formula & symmetry & case & method & remark & result \\
\hline
TiTaC$_{2}$ & No. 10 & +1.5% strain along the [001] axis, no transverse cell relaxation & DFT (PBEsol) & - & density of electronic states g(E) within roughly 0.4 eV on either side of the Fermi level 0.288 states/eV per atom; elastic strain energy 4.006 meV/atom; stress along the uniaxial loading direction (positive for tension) 8.305 GPa \\
pyrite IrS$_{2}$ & - & - & r2SCAN meta-GGA & - & density of electronic states g(E) within roughly 0.4 eV on either side of the Fermi level 0.649 states/eV per atom \\
ordered Ta$_{0.125}$Nb$_{0.875}$N & No. 42 & ε_[001] = -3%, uniaxial & revPBE & doubtful: the average over energy may be far from the value at the Fermi level itself, and can even change the other way & density of electronic states g(E) within roughly 0.4 eV on either side of the Fermi level 0.107 states/eV per atom \\
TiTa$_{3}$Co$_{8}$ & No. 115 & at the lattice parameters of TiMo$_{3}$Co$_{8}$ & DFT (PBEsol) & - & density of electronic states g(E) within roughly 0.4 eV on either side of the Fermi level 1.344 states/eV per atom; spin polarisation near the Fermi level -9.42 %; maximum spin magnetic moment on a single atom 0.301 μ_B \\